DFT results

compound	space group	theory	result
V2PtGe	P4/mmm	r2SCAN meta-GGA	V-site Vzz 3.39 ×10²¹ V/m²; asymmetry parameter η of the V EFG tensor 0.76; magnitude of the V quadrupole coupling constant 4.26 MHz; highest V NQR frequency 0.858 MHz; Ge-site Vzz -5.76 ×10²¹ V/m²; asymmetry parameter η of the Ge EFG tensor 0.00
Na3CeF8	Pm-3m	r2SCAN meta-GGA	Na-site Vzz 0.10 ×10²¹ V/m²; asymmetry parameter η of the Na EFG tensor 0.00; magnitude of the Na quadrupole coupling constant 0.256 MHz; highest Na NQR frequency 0.128 MHz; Ce-site Vzz 0.00 ×10²¹ V/m²; F-site Vzz 0.15 ×10²¹ V/m²